r2SCAN-D4//ωB97X-D3(BJ) run on RuCl(CO)2 + Cl⁺ + 2e⁻ channel in the electron ionization of gas-phase RuCl2(CO)2 (remark: not checked against measurements) finished: 0 K thermochemical threshold energy = 16.01 eV
PBE0-D3(BJ)//ωB97X-D3(BJ) run on gas-phase electron-impact dissociative ionization e + MoO(NH2) → Mo(NH2)⁺ + O + 2e (remark: not checked against measurements) finished: 0 K thermochemical threshold energy = 13.08 eV
CCSD(T)//ωB97X-D3(BJ) run on the gas-phase dissociative electron attachment e⁻ + Pd(allyl)H → Pd(allyl) + H⁻ (remark: not checked against measurements) finished: 0 K thermochemical threshold energy = 2.16 eV
PBE0-D3(BJ)//ωB97X-D3(BJ) run on the gas-phase dissociative ionization e⁻ + CO(OH)2 → HOCO⁺ + OH + 2 e⁻, parent molecule: carbonic acid finished: 0 K thermochemical threshold energy = 12.83 eV
ωB97M-V//ωB97X-D3(BJ) run on gas-phase dissociative ionization e⁻ + Ti(OMe)3(SMe) → Ti(OMe)2(SMe)⁺ + OCH3 + 2 e⁻ (remark: not checked against measurements) finished: 0 K thermochemical threshold energy = 10.79 eV
r2SCAN-D4//ωB97X-D3(BJ) run on formation of rearranged NSi2H6⁺ from Si(NSi2H6) by electron impact in the gas phase (other products: Si + 2e⁻) (remark: not checked against measurements) finished: 0 K thermochemical threshold energy = 10.36 eV
CCSD(T)//ωB97X-D3(BJ) run on AsH2 + Cl⁺ + 2e⁻ channel in the electron ionization of gas-phase AsH2Cl (remark: not checked against measurements) finished: 0 K thermochemical threshold energy = 15.97 eV
r2SCAN-D4//ωB97X-D3(BJ) run on gas-phase dissociative electron attachment e⁻ + InMe2(OtBu) → InMe(OtBu)⁻ + CH3 (remark: not checked against measurements) finished: 0 K thermochemical threshold energy = 0.65 eV